First-principles data

We ran r2SCAN+rVV10 on C2221 Y3TaO7(010) with an Im-3m Ta(100) overlayer and found that its shortest film–substrate distance is 2.12 Å and its interface dipole is 0.431 eV.